Simulation summary

r2SCAN+D3(BJ) predicts that SiSTe in R-3m, #166 has a volume per atom of 23 Å³/atom. r²SCAN gives TaAsO in P21/c, #14 a volume per atom of 15 Å³/atom.